Ir2B3 (10-10) (P63/mmc), slab thickness = 5.4 Å / HSE06 (remark: doubtful: it includes the strain energy of another functional's geometry) / surface energy: 1.63 J/m2
ordered In0.5Al0.5Sb (100) (P-4m2), slab thickness = 6.7 Å / PBEsol+D3 (remark: doubtful: it includes the strain energy of another functional's geometry) / surface energy: 0.71 J/m2
InAlO3 (Pnma), (100) surface, 7.9 Å film / PBEsol / surface energy: 1.53 J/m2
Mo5V2 (001) (C2/m), slab thickness = 20.4 Å / BEEF-vdW (remark: doubtful: it includes the strain energy of another functional's geometry) / surface energy: 3.29 J/m2
Sn7Au2Ni4 (001) (C2/m), slab thickness = 8.2 Å / MACE-MPA-0 (machine-learned potential) / surface energy: 0.86 J/m2
Cu4Pd5 (101) (I4/mmm), slab thickness = 6.7 Å / HSE03 (remark: doubtful: it includes the strain energy of another functional's geometry) / surface energy: 1.51 J/m2
Ni2CoV2Si4 (100) (I4mm), slab thickness = 5.7 Å / r2SCAN / surface energy: 1.80 J/m2
Sr3PdSn3Bi2 (P-62m), (10-10) surface, 21.2 Å film / MACE-MPA-0 (machine-learned potential) / surface energy: 0.35 J/m2